PbF2, sheet / PBEsol / lowest Γ-point phonon frequency excluding acoustic modes (imaginary reported as negative) 90.59 cm⁻¹
TaAsCl, 2D sheet, +3.2% uniaxial strain along the shortest lattice vector / PBEsol (remark: doubtful: the cells may differ in a second way, such as a distortion that only some of them made, so their differences needn't come from the stated change) / lowest Γ-point phonon frequency excluding acoustic modes (imaginary reported as negative) 87.12 cm⁻¹
Hg2SSe (P3m1), -3.6% biaxial strain in the (0001) plane / PET-MAD-S 1.6 (machine-learned potential) / lowest Γ-point phonon frequency excluding acoustic modes (imaginary reported as negative) 17.48 cm⁻¹
ordered Ga0.5Al0.5As (No. 156) / PET-OMAD-S (machine-learned potential) / lowest Γ-point phonon frequency excluding acoustic modes (imaginary reported as negative) 56.44 cm⁻¹
ZnCaO2 (No. 166) / rigid-ion Morse (force field) / lowest Γ-point phonon frequency excluding acoustic modes (imaginary reported as negative) 96.68 cm⁻¹
Ti2ScNaO6 (No. 123) / PBEsol / lowest Γ-point phonon frequency excluding acoustic modes (imaginary reported as negative) -266.2 cm⁻¹
Mn3Fe (No. 221) / PET-OMat-S (machine-learned potential) / lowest Γ-point phonon frequency excluding acoustic modes (imaginary reported as negative) 178.2 cm⁻¹
PbCdLi2 (No. 225), using the Li2CdSb cell parameters / PET-MAD-S 1.6 (machine-learned potential) / lowest Γ-point phonon frequency excluding acoustic modes (imaginary reported as negative) 67.00 cm⁻¹
ZrSSe, 2D sheet, biaxially strained in plane by +3% / PBEsol / lowest Γ-point phonon frequency excluding acoustic modes (imaginary reported as negative) 113.0 cm⁻¹
Sn6Y3N11 (No. 100) / PET-OMAD-S (machine-learned potential) / lowest Γ-point phonon frequency excluding acoustic modes (imaginary reported as negative) -233.0 cm⁻¹
ZrWMo2N4 (P-3m1) / PET-OMat-S (machine-learned potential) / lowest Γ-point phonon frequency excluding acoustic modes (imaginary reported as negative) 97.24 cm⁻¹
CV2 (No. 164) / PBEsol / lowest Γ-point phonon frequency excluding acoustic modes (imaginary reported as negative) 224.5 cm⁻¹
WC-type WN, under uniaxial strain of +0.8% in the [1-100] direction / LDA / lowest Γ-point phonon frequency excluding acoustic modes (imaginary reported as negative) 497.0 cm⁻¹
wurtzite CdS (P63mc), -1.6% biaxial strain in the (0001) plane / LDA / lowest Γ-point phonon frequency excluding acoustic modes (imaginary reported as negative) 39.13 cm⁻¹
Cu2O (No. 224) / PBE / lowest Γ-point phonon frequency excluding acoustic modes (imaginary reported as negative) 68.90 cm⁻¹
RuFe (No. 123), under uniaxial strain of -0.5% in the [100] direction / PBE (remark: doubtful) / lowest Γ-point phonon frequency excluding acoustic modes (imaginary reported as negative) 117.2 cm⁻¹